PBEsol on HSE06 geometries gives the O–vacancy complex (O$_{N}$–V$_{Ga}$) in wurtzite gallium(III) nitride (charge 0, spin 1, about Cs symmetry, nucleus: N with 3 Ga at 1.92 to 1.93 Å, with the most spin, mean of 2 alike) (remark: the ground state is unsure) a ¹⁴N isotropic hyperfine coupling constant of 11.8 MHz, an axial part b of the ¹⁴N hyperfine interaction (A∥ = a$_{iso}$ + 2b) of 14.5 MHz, an e²Qq/h (¹⁴N) of 2.49 MHz and a net unpaired spin inside the atomic Voronoi polyhedron of 0.646 electrons.

DFT-HSE06 predicts that Zn incorporated on the Si sublattice (Zn$_{Si}$) in β-silicon nitride (charge -1, spin 1/2, about Cs symmetry, nucleus: N with 3 Si at 1.72 to 1.74 Å, 2.77 Å from the atom with the most spin, mean of 2 alike) has a ¹⁴N isotropic hyperfine coupling constant of 0.99 MHz, an axial part b of the ¹⁴N hyperfine interaction (A∥ = a$_{iso}$ + 2b) of 1.24 MHz, an e²Qq/h (¹⁴N) of -2.32 MHz, an asymmetry parameter η of 0.11, a net unpaired spin inside the atomic Voronoi polyhedron of 0.018 electrons and a s-orbital spin population in the atom's PAW sphere of 0.001 electrons.

DD-PBE0 on HSE06 geometries gives an O vacancy (V$_{O}$) in sinoite (disilicon dinitride oxide) (charge +1, spin 1/2, about Cs symmetry, nucleus: N with 3 Si at 1.70 to 1.75 Å, 1.7 Å from the atom with the most spin, mean of 2 alike) (remark: this charge is never the stable one) a ¹⁴N isotropic hyperfine coupling constant of 17.0 MHz, an axial part b of the ¹⁴N hyperfine interaction (A∥ = a$_{iso}$ + 2b) of 2.63 MHz, an e²Qq/h (¹⁴N) of -2.29 MHz and a net unpaired spin inside the atomic Voronoi polyhedron of 0.051 electrons.

DD-PBE0 on HSE06 geometries predicts that As on Al's site in wurtzite AlN (space group P63mc) (charge +1, spin 1/2, about Cs symmetry, nucleus: N with 3 Al at 1.90 to 1.94 Å and 1 As at 1.94 Å, 3.32 Å from the atom with the most spin, mean of 2 alike) (remark: this charge is never the stable one) has a ¹⁴N isotropic hyperfine coupling constant of 56.8 MHz, an axial part b of the ¹⁴N hyperfine interaction (A∥ = a$_{iso}$ + 2b) of 7.78 MHz, an e²Qq/h (¹⁴N) of 2.44 MHz and a net unpaired spin inside the atomic Voronoi polyhedron of 0.157 electrons.